Calculated properties

Formula & Space group & Method & Density ρ [g/cm³] & Signed distance to the hull of all other phases (positive above) [meV per atom] & Cohesion energy [eV atom⁻¹] & Fermi-level density of states [per eV per atom] \\
\hline
TiIr$_{5}$Si & P4/mmm, tetragonal & r²SCAN & 16.94 & 90 & 7.00 & 0.58 \\
T2-Ta$_{5}$SiB$_{2}$ & - & r²SCAN & 14.22 & -37 & 7.80 & 0.31 \\